DFT results

When the initial uptake of MoCl5 with no inhibitor on bare Mo(110) versus aminated monoclinic HfO2(001), with 3.8 bridging NH2 and 3.8 bridging OH per nm² (precursor pressure of 10 Pa) is calculated with transition-state theory on optB88-vdW//r2SCAN+rVV10 (no better than guessing on published processes) (remark: r2SCAN+rVV10 missed its lab check on sticking probabilities; first steps on ideal surfaces, not a film's selectivity; the slab has a lower form; this approach missed its lab check on selectivity; uptake on Mo(110) may be too high), the log10 of the uptake rate on Mo(110) over that on nitrided HfO2 (250 °C) is 0.0, the log10 of the uptake rate on Mo(110) over that on nitrided HfO2 (400 °C) is 0.0 and the log10 of the uptake rate on Mo(110) over that on nitrided HfO2 (550 °C) is 0.0.